Within DFT (r2SCAN), the Co2 Ni1 Pd3(11-20) surface [P3m1] (t<sub>film</sub> = 3.9 Å) is found to have a surface energy σ of 1.95 J/m^2.
the Ba1 Ir1 O6 Pt1(11-20) surface [P312] (t<sub>film</sub> = 7.9 Å) was studied in hybrid DFT (HSE06), where its surface energy σ equals 1.06 J/m^2.
the Rh1 Ru1 V1 Zn1(110) surface [F-43m] (t<sub>film</sub> = 6.3 Å) was studied in HISS+SOC (remark: doubtful: it includes the strain energy of another functional's geometry), where its surface energy σ equals 2.89 J/m^2.
Within optB86b-vdW, the (100) surface of LaNiCuAl2 [P4/nmm] (10.6 Å film) (remark: doubtful: it includes the strain energy of another functional's geometry) is found to have a surface energy σ of 1.46 J/m^2.
The (110) surface of BaAu2 [I41/amd] (7.8 Å film) was studied in vdW-DF (remark: doubtful: it includes the strain energy of another functional's geometry), where its surface energy σ equals 0.65 J/m^2.
Within DFT (r2SCAN), the Br1 O4 Tl1(001) surface [Pnma] (t<sub>film</sub> = 7.6 Å) is found to have a surface energy σ of 0.12 J/m^2.
the Cd1 Mg2 N2(110) surface [I4/mmm] (t<sub>film</sub> = 8.8 Å) was studied in DFT-PBEsol, where its surface energy σ equals 0.65 J/m^2.
the In1 K1 Te2(100) surface [I4/mcm] (t<sub>film</sub> = 17.1 Å) was studied in r²SCAN+SOC, where its surface energy σ equals 0.19 J/m^2.